Calculated properties

[r2SCAN+rVV10] Re(0001)–zircon-structured ZrSiO4(100) interface: spacing = 2.08 Å
[r2SCAN+rVV10] Ni(001) on Ti-ended Ti2AlC(0001) (211 MAX structure): spacing = 2.11 Å
[r2SCAN+rVV10] Ti(0001)–Ti-ended 211 MAX-structured Ti2AlN(0001) interface: spacing = 2.45 Å
[r2SCAN+rVV10] TiAl(101)–olivine-structured BeAl2O4(101) interface: spacing = 1.77 Å
[r2SCAN+rVV10] W(110)–HfO2(001) (tetragonal zirconia type) interface: spacing = 1.71 Å
[r2SCAN+rVV10] Ir(111)–TaN-ended TaN(10−11) (tungsten carbide type) interface: spacing = 2.14 Å
[r2SCAN+rVV10] RuAl(110)–scheelite-structured LiYF4(101) interface: spacing = 1.91 Å
[r2SCAN+rVV10] Sb(0001) on TiO2(101) (anatase structure): spacing = 2.55 Å
[r2SCAN+rVV10] Ni(111)–orthorhombic perovskite-structured LaGaO3(100) interface: spacing = 1.26 Å
[r2SCAN+rVV10] CuZn(110)–wolframite-structured ZnWO4(010) interface: spacing = 2.21 Å
[r2SCAN+rVV10] Pt(111)–Si-ended X1 oxyorthosilicate-structured La2SiO5(010) interface: spacing = 2.04 Å
[r2SCAN+rVV10] Be(0001)–X1 oxyorthosilicate-structured La2SiO5(−101) interface: spacing = 2.02 Å
[r2SCAN+rVV10] Li(110)–Co2Si-structured Ni2Si(100) interface: spacing = 1.41 Å
[r2SCAN+rVV10] Fe(110)–rutile-structured ZnF2(110) interface: spacing = 1.86 Å
[r2SCAN+rVV10] Pd(111) on CaMoO4(001) (scheelite structure): spacing = 1.83 Å
[r2SCAN+rVV10] Cu(001)–rutile-structured MgF2(110) interface: spacing = 2.03 Å
[r2SCAN+rVV10] Sn(100)–zircon-structured YVO4(100) interface: spacing = 2.28 Å
[r2SCAN+rVV10] Al(001)–rock salt-structured NaF(110) interface: spacing = 2.23 Å
[r2SCAN+rVV10] Pb(111)–berlinite-structured GaPO4(01−12) interface: spacing = 2.24 Å
[r2SCAN+rVV10] Fe(110)–TaN(110) (rock salt type) interface: spacing = 1.85 Å
[r2SCAN+rVV10] Co(0001)–orthorhombic perovskite-structured SrHfO3(001) interface: spacing = 1.83 Å
[r2SCAN+rVV10] Rh(111)–Mg-ended cubic perovskite-structured KMgF3(001) interface: spacing = 2.53 Å
[r2SCAN+rVV10] Pb(111)–Hf-ended orthorhombic perovskite-structured SrHfO3(010) interface: spacing = 2.68 Å
[r2SCAN+rVV10] Rh(001) on CuAlO2(01−12) (delafossite structure): spacing = 1.76 Å
[r2SCAN+rVV10] Cu(001)–rock salt-structured KBr(110) interface: spacing = 2.59 Å
[r2SCAN+rVV10] Pd(001)–rock salt-structured ScN(001) interface: spacing = 2.25 Å
[r2SCAN+rVV10] Li(110)–MnP-structured NiGe(210) interface: spacing = 1.36 Å
[r2SCAN+rVV10] TiAl(101) on Ca-ended CaZrO3(010) (orthorhombic perovskite structure): spacing = 2.27 Å
[r2SCAN+rVV10] Ag(001)–In2O3(110) (bixbyite type) interface: spacing = 2.21 Å
[r2SCAN+rVV10] Ti(0001) on Si3N4(0001) (α-silicon nitride structure): spacing = 1.62 Å
[r2SCAN+rVV10] CuZn(110) on Sr-ended SrSnO3(010) (orthorhombic perovskite structure): spacing = 2.61 Å
[r2SCAN+rVV10] Pt(111)–orthorhombic perovskite-structured YAlO3(100) interface: spacing = 2.04 Å